DFT results

Within PBEsol+SOC, a sheet of PtSe2 (biaxial strain ε_∥ = +1.5%) is found to have an ionization potential of 5.64 eV.

A sheet of ordered GaSbS1.5Te1.5 (cell parameters taken from Sc2Sb2S3Te3) was studied in DFT (PBE) (remark: doubtful), where its ionization potential equals 4.84 eV.

Within PW91+SOC, a sheet of LaYGeI2 (remark: doubtful) is found to have an ionization potential of 4.79 eV.

Within PBEsol+D3(BJ), a sheet of AlSe is found to have an ionization potential of 5.13 eV.

A sheet of In2GaTe3 (on the lattice of In2GaSe3) was studied in DFT (PBEsol), where its ionization potential equals 4.60 eV.

A sheet of ordered AlSe0.5S0.5 was studied in DFT (PBEsol) (remark: doubtful), where its ionization potential equals 6.08 eV.

A sheet of NiBr2 (+1% uniaxial strain in its plane, at right angles to a shortest lattice vector) was studied in DFT (PBE), where its ionization potential equals 5.85 eV.

A sheet of ordered Hf0.5Zr0.5S2 (biaxial strain ε_∥ = +3%) was studied in DFT (PBE), where its ionization potential equals 6.62 eV.

Within DFT (PBEsol), a sheet of GeBiSbTe4 (uniaxially strained by +1.5% along a shortest lattice vector) (remark: doubtful) is found to have an ionization potential of 4.62 eV.

A sheet of GaTe was studied in DFT (PBE), where its ionization potential equals 5.30 eV.

A sheet of In5GaSe6 (biaxial strain ε_∥ = +2.4%) was studied in DFT-LDA (remark: doubtful), where its ionization potential equals 5.98 eV.

A sheet of BaSn3O4 was studied in DFT (PBEsol) (remark: doubtful), where its ionization potential equals 5.34 eV.

A sheet of ordered W0.5Mo0.5Te2 was studied in DFT (PBE), where its ionization potential equals 4.71 eV.

A sheet of Bi4OSe5 was studied in DFT (PBEsol) (remark: doubtful), where its ionization potential equals 5.75 eV.

A sheet of PbO (cell parameters taken from SnO) was studied in r2SCAN meta-GGA, where its ionization potential equals 5.15 eV.

Within HSEsol, a sheet of InGaSSe is found to have an ionization potential of 6.61 eV.

Within DFT-LDA, a sheet of ordered Mo0.25W0.75Se1.5Te0.5 (remark: doubtful) is found to have an ionization potential of 5.07 eV.

Within DFT-LDA, a sheet of ScTeCl is found to have an ionization potential of 7.09 eV.

A sheet of CrFeBr6 (biaxial strain ε_∥ = -1.6%) was studied in rSCAN (remark: not the ground state), where its ionization potential equals 6.94 eV.

A sheet of SnSSe was studied in SCAN (remark: doubtful), where its ionization potential equals 6.38 eV.

Within r2SCAN meta-GGA, a sheet of NaSbBr4 is found to have an ionization potential of 6.96 eV.

Within PW91, a sheet of CuAlI4 (biaxial strain ε_∥ = +1%) is found to have an ionization potential of 4.90 eV.

Within DFT (PBEsol), a sheet of WSe2 (biaxial strain ε_∥ = -0.5%) is found to have an ionization potential of 5.12 eV.

A sheet of Mo3Se5S (biaxial strain ε_∥ = +0.75%) was studied in HSE06 hybrid DFT (remark: doubtful), where its ionization potential equals 5.96 eV.